DFT results

1. substitution of H$_2$O in [Mg(H$_2$O)$_6$]²⁺ by Cl⁻ to give [MgCl(H$_2$O)$_5$]⁺ in water: r2SCAN-D4/SMD//B3LYP-D4 with 12 explicit outer waters (remark: the same calculation in ωB97M-V/SMD missed its lab check; the method's mean absolute error on like measurements is 1.9 log units) log10 K$_{assoc}$ at T = 25 °C -2.7
2. aqueous-phase complex formation step [Cu(H$_2$O)$_4$]⁺ + I⁻ ⇄ [CuI(H$_2$O)$_3$] + H$_2$O: r2SCAN-D4/SMD//B3LYP-D4 with 12 explicit outer waters (remark: the same calculation in ωB97M-V/SMD missed its lab check; the method's mean absolute error on like measurements is 1.9 log units) log10 K$_{assoc}$ at T = 25 °C 5.9
3. substitution of H$_2$O in [Zn(H$_2$O)$_6$]²⁺ by Br⁻ to give [ZnBr(H$_2$O)$_5$]⁺ in water: ωB97M-V/SMD//B3LYP-D4 with 12 explicit outer waters plus a DLPNO-CCSD(T) correction found without them (remark: the same calculation in ωB97M-V/SMD missed its lab check; the method's mean absolute error on like measurements is 2.3 log units) log10 K$_{assoc}$ at T = 25 °C 0.5
4. C$_3$H$_4$N$_2$ binding to [Fe(H$_2$O)$_6$]³⁺ in water (giving [Fe(C$_3$H$_4$N$_2$)(H$_2$O)$_5$]³⁺ + H$_2$O), ligand, in any protonation state: pyrazole: LC-ωPBE-D3(BJ)/SMD//B3LYP-D4 with no outer waters (remark: the same calculation in ωB97M-V/SMD missed its lab check; the method's mean absolute error on like measurements is 8.8 log units) log10 K$_{assoc}$ at T = 25 °C 4.4
5. the aqueous equilibrium [Co(H2O)6]²⁺ + H3SiO4⁻ ⇌ [Co(H3SiO4)(H2O)5]⁺ + H2O, ligand, in any protonation state: silicate: PBE0-D3(BJ)/SMD//B3LYP-D4 with no outer waters (remark: the same calculation in ωB97M-V/SMD missed its lab check; the method's mean absolute error on like measurements is 8.8 log units) log10 K$_{assoc}$ at T = 25 °C 9.9
6. the aqueous equilibrium [Cu(H2O)4]⁺ + C7H5N2⁻ ⇌ [Cu(C7H6N2)(OH)] + 3 H2O, ligand, in any protonation state: benzimidazole: PBE0-D3(BJ)/SMD//B3LYP-D4 with 12 explicit outer waters (remark: the same calculation in ωB97M-V/SMD missed its lab check; the method's mean absolute error on like measurements is 2.2 log units) log10 K$_{assoc}$ at T = 25 °C 9.6
7. displacement of one H$_2$O from [Co(HO$_2$)(H$_2$O)$_5$]²⁺(aq) by HO$_2$⁻(aq) to form [Co(H$_2$O$_2$)(O$_2$)(H$_2$O)$_4$]⁺(aq), ligand, in any protonation state: peroxide: LC-ωPBE-D3(BJ)/SMD//B3LYP-D4 with no outer waters (remark: the same calculation in ωB97M-V/SMD missed its lab check; the method's mean absolute error on like measurements is 8.8 log units; a ligand is largely a radical, so the oxidation state is only formal) log10 K$_{assoc}$ at T = 25 °C 20.3
8. aqueous-phase reaction of [Co(C$_2$H$_3$O$_2$)(H$_2$O)$_5$]⁺ with C$_2$H$_3$O$_2$⁻ giving [Co(C$_2$H$_3$O$_2$)$_2$(H$_2$O)$_4$] + H$_2$O, ligand, in any protonation state: acetate: LC-ωPBE-D3(BJ)/SMD//B3LYP-D4 with no outer waters (remark: the same calculation in ωB97M-V/SMD missed its lab check; the method's mean absolute error on like measurements is 8.8 log units) log10 K$_{assoc}$ at T = 25 °C 4.6
9. [Ni(H$_2$O)$_6$]²⁺ + C$_4$H$_5$NO$_4$²⁻ = [Ni(C$_4$H$_5$NO$_4$)(H$_2$O)$_3$] + 3 H$_2$O (aqueous), ligand, in any protonation state: L-aspartate: ωB97M-V/SMD//B3LYP-D4 with no outer waters (remark: this method missed its lab check; the method's mean absolute error on like measurements is 8.1 log units) log10 K$_{assoc}$ at T = 25 °C 22.6, Δ$_r$G° at 25 °C -129.1 kJ mol⁻¹
10. the aqueous equilibrium [Sr(H2O)9]²⁺ + Cl⁻ ⇌ [SrCl(H2O)7]⁺ + 2 H2O: ωB97M-V/C-PCM//B3LYP-D4 with no outer waters (remark: the same calculation in ωB97M-V/SMD missed its lab check) log10 K$_{assoc}$ at T = 25 °C 1.1
11. aqueous equilibrium [Cu(CN)2(H2O)2]⁻ + CN⁻ ⇌ [Cu(CN)3]²⁻ + 2 H2O, ligand, in any protonation state: cyanide: r2SCAN-D4/SMD//B3LYP-D4 with 12 explicit outer waters (remark: the same calculation in ωB97M-V/SMD missed its lab check; the method's mean absolute error on like measurements is 1.9 log units) log10 K$_{assoc}$ at T = 25 °C 6.9
12. [Ru(C$_6$H$_4$O$_2$)(H$_2$O)$_4$]⁺(aq) + C$_6$H$_4$O$_2$²⁻(aq) ⇌ [Ru(C$_6$H$_4$O$_2$)$_2$(H$_2$O)$_2$]⁻(aq) + 2 H$_2$O, ligand, in any protonation state: catecholate: PBE0-D3(BJ)/SMD//B3LYP-D4 with no outer waters (remark: the same calculation in ωB97M-V/SMD missed its lab check; the method's mean absolute error on like measurements is 8.8 log units) log10 K$_{assoc}$ at T = 25 °C 32.8
13. Pb(NO$_3$)(H$_2$O)$_4$+ + NO$_3$- = Pb(NO$_3$)$_2$(H$_2$O)$_2$ + 2 H$_2$O (in aqueous solution), ligand, in any protonation state: nitrate: r2SCAN-D4/SMD//B3LYP-D4 with 12 explicit outer waters (remark: the same calculation in ωB97M-V/SMD missed its lab check; the method's mean absolute error on like measurements is 1.9 log units) log10 K$_{assoc}$ at T = 25 °C 2.3
14. the aqueous equilibrium [In(H2O)6]³⁺ + C3H3NS ⇌ [In(C3H3NS)(H2O)5]³⁺ + H2O, ligand, in any protonation state: thiazole: r2SCAN-D4/SMD//B3LYP-D4 with 12 explicit outer waters (remark: the same calculation in ωB97M-V/SMD missed its lab check; the method's mean absolute error on like measurements is 1.9 log units) log10 K$_{assoc}$ at T = 25 °C 1.5
15. reaction [Cd(H$_2$O)$_7$]²⁺ + C$_2$H$_7$NO ⇌ [Cd(C$_2$H$_7$NO)(H$_2$O)$_4$]²⁺ + 3 H$_2$O in aqueous solution, ligand, in any protonation state: ethanolamine: ωB97M-V/SMD//B3LYP-D4 with 12 explicit outer waters plus a DLPNO-CCSD(T) correction found without them (remark: the same calculation in ωB97M-V/SMD missed its lab check; the method's mean absolute error on like measurements is 2.3 log units) log10 K$_{assoc}$ at T = 25 °C 6.0
16. reaction [CuF$_3$(H$_2$O)]⁻ + F⁻ ⇌ [CuF$_4$]²⁻ + H$_2$O in aqueous solution: ωB97M-V/C-PCM//B3LYP-D4 with no outer waters (remark: the same calculation in ωB97M-V/SMD missed its lab check) log10 K$_{assoc}$ at T = 25 °C 6.2
17. displacement of one H$_2$O from [In(H$_2$PO$_4$)(H$_2$O)$_5$]²⁺(aq) by H$_2$PO$_4$⁻(aq) to form [In(H$_2$PO$_4$)$_2$(H$_2$O)$_4$]⁺(aq), ligand, in any protonation state: phosphate: r2SCAN-D4/SMD//B3LYP-D4 with no outer waters (remark: the same calculation in ωB97M-V/SMD missed its lab check; the method's mean absolute error on like measurements is 8.8 log units) log10 K$_{assoc}$ at T = 25 °C 8.5
18. the aqueous equilibrium [Cr(HO2)2(H2O)4]⁺ + HO2⁻ ⇌ [Cr(HO2)3(H2O)3] + H2O, ligand, in any protonation state: peroxide: ωB97M-V/SMD//B3LYP-D4 with 12 explicit outer waters (remark: this method missed its lab check; the method's mean absolute error on like measurements is 1.8 log units) log10 K$_{assoc}$ at T = 25 °C 3.9, Δ$_r$G° at 25 °C -22.3 kJ mol⁻¹
19. the aqueous equilibrium [Ru(H2O)6]³⁺ + C2F3O2⁻ ⇌ [Ru(C2F3O2)(H2O)5]²⁺ + H2O, ligand, in any protonation state: trifluoroacetate: LC-ωPBE-D3(BJ)/SMD//B3LYP-D4 with no outer waters (remark: the same calculation in ωB97M-V/SMD missed its lab check; the method's mean absolute error on like measurements is 8.8 log units) log10 K$_{assoc}$ at T = 25 °C 8.5
20. reaction [CoCl$_4$(H$_2$O)$_2$]⁻ + Cl⁻ ⇌ [CoCl$_5$(H$_2$O)]²⁻ + H$_2$O in aqueous solution: DLPNO-CCSD(T)/CBS//B3LYP-D4 plus ωB97M-V/SMD solvation with no outer waters (remark: the same calculation in ωB97M-V/SMD missed its lab check; the method's mean absolute error on like measurements is 9.5 log units; a closed shell was kept, though an open one is lower; a large T1 diagnostic; a structure keeps a stray imaginary mode; a species may have a lower form) log10 K$_{assoc}$ at T = 25 °C -0.6
21. the aqueous equilibrium [Ru(H2O)6]³⁺ + C4H4O6²⁻ ⇌ [Ru(C4H4O6)(H2O)4]⁺ + 2 H2O, ligand, in any protonation state: L-tartrate: r2SCAN-D4/SMD//B3LYP-D4 with 12 explicit outer waters (remark: the same calculation in ωB97M-V/SMD missed its lab check; the method's mean absolute error on like measurements is 1.9 log units) log10 K$_{assoc}$ at T = 25 °C 13.7
22. the aqueous equilibrium [Al(C6H4O2)(H2O)4]⁺ + C6H4O2²⁻ ⇌ [Al(C6H4O2)2(H2O)2]⁻ + 2 H2O, ligand, in any protonation state: catecholate: ωB97M-V/SMD//B3LYP-D4 with 12 explicit outer waters (remark: this method missed its lab check; the method's mean absolute error on like measurements is 1.8 log units) log10 K$_{assoc}$ at T = 25 °C 16.3, Δ$_r$G° at 25 °C -93.2 kJ mol⁻¹
23. solution equilibrium F^- + [Co(H$_2$O)$_6$]^3+ <=> [CoF(H$_2$O)$_5$]^2+ + H$_2$O with water as the solvent: ωB97M-V/C-PCM//B3LYP-D4 with no outer waters (remark: the same calculation in ωB97M-V/SMD missed its lab check) log10 K$_{assoc}$ at T = 25 °C 30.1
24. CO$_3$²⁻ binding to [Ru(H$_2$O)$_6$]³⁺ in water to give [Ru(HCO$_3$)(OH)(H$_2$O)$_4$]⁺ with release of H$_2$O, ligand, in any protonation state: carbonate: PBE0-D3(BJ)/SMD//B3LYP-D4 with 12 explicit outer waters (remark: the same calculation in ωB97M-V/SMD missed its lab check; the method's mean absolute error on like measurements is 2.2 log units) log10 K$_{assoc}$ at T = 25 °C 14.3